r2SCAN run on PdCu8 (space group I4/mmm) finished: volumetric mass density = 9.57 g/cm3, energy above the convex hull of competing phases = 0 meV per atom, cohesion energy = 3.96 eV/atom, N(EF) = 0.27 per eV per atom
r2SCAN+rVV10 run on Cu2CdSnS4 (space group Pmn21) finished: volumetric mass density = 4.83 g/cm3, energy above the convex hull of competing phases = 10 meV per atom, cohesion energy = 3.69 eV/atom; vs experiment: Cu2CdSnS4 (tetragonal, I-42m): density = 4.77 g/cm³ (calculated from X-ray cell)